Computed values

[DFT-PBEsol] pseudomorphic Co monolayer on Cu(111) (remark: the added element's arrangement is assumed): WF = 5.3 eV
[optB88-vdW//rev-vdW-DF2] monoclinic CuAl [C2/m], (001) surface plane, outer planes as cut: Al/Al/Cu2/AlCu at depths of 0.0/0.2/1.5/2.8 Å, axes: 12.1 × 4.1 × 6.9 Å (remark: not checked against measurements): WF = 4.3 eV
[RPBE//rev-vdW-DF2] orthorhombic NiSi [Pnma], (001) surface plane, outer planes as cut: Ni/Ni/Si/Si at depths of 0.0/0.7/1.3/2.2 Å, axes: 5.2 × 3.4 × 5.6 Å (remark: not checked against measurements): WF = 4.0 eV [experiment: NiSi (Pnma): work function = 4.84 eV (approximate value)]
[optB88-vdW//rev-vdW-DF2] orthorhombic PtSi [Pnma], (101) surface plane, outer planes as cut: Pt/Pt/Si/Si at depths of 0.0/0.1/0.2/0.9 Å, axes: 5.7 × 3.6 × 6.0 Å (remark: not checked against measurements): WF = 5.2 eV [experiment: PtSi (Pnma): work function = 4.97 eV]
[DFT-PBEsol] TiN [Fm-3m], (113) surface, unreconstructed, vicinal to N-ended (111), lowest-energy edge termination in PBEsol at midway chemical potentials, whose least coordinated atom is N with 3 neighbours, with 0.33 fewer N atoms per period than the crystal and its terraces would have (remark: not checked against measurements): WF = 4.5 eV [experiment: TiN (Fm-3m): work function = 3.74 eV (approximate value)]
[RPBE on rescaled PBEsol geometries] Rh [Fm-3m], (7 -1 1) surface, unreconstructed, vicinal to (100) (remark: not checked against measurements): WF = 4.8 eV
[DFT-PBEsol] Ru(0001) with Sb in a quarter of its top layer (remark: the added element's arrangement is assumed): WF = 4.6 eV
[rev-vdW-DF2] hexagonal VSi₂ [P6₂22], (101̄3) surface plane, outer planes as cut: Si2/Si/V2/Si at depths of 0.0/0.3/0.6/1.0 Å (remark: not checked against measurements): WF = 5.0 eV [experiment: VSi2 (P6222): work function = 3.2 eV (298 K)]
[optB88-vdW//rev-vdW-DF2] orthorhombic HfSi [Pnma], (010) surface plane, axes: 6.9 × 3.8 × 5.2 Å (remark: not checked against measurements): WF = 3.9 eV
[LDA on rescaled PBEsol geometries] cubic Ta [Im3̄m], (3 2 1̄) face, stepped surface with (110) terraces, unreconstructed (remark: not checked against measurements): WF = 4.4 eV
[DFT-PBEsol] cubic Mo [Im3̄m], (533) surface plane, stepped surface with (211) terraces, unreconstructed (remark: not checked against measurements): WF = 4.1 eV [experiment: Mo (Im-3m): work function = 4.36 eV]
[r2SCAN+rVV10 on rescaled PBEsol geometries] CoSi₂, (223) surface plane, structure: fluorite (C1), reconstruction: none, vicinal to: (111), terrace termination: full Si-Co-Si layer, edge termination: second lowest in PBEsol energy at mid-range μ, least coordinated atom: Si (CN 5), composition: stoichiometric (remark: not checked against measurements): WF = 5.1 eV